First-principles data

* HfRh5 (Cmmm), at 8 GPa: r²SCAN maximum first-shell Hf–neighbour separation r_max 2.760 angstrom, relative volume change -2.929 %
* HfGeSeTe3 (Cmc21), at 6 GPa: r2SCAN+D3(BJ) maximum first-shell Hf–neighbour separation r_max 2.931 angstrom, relative volume change -13.73 %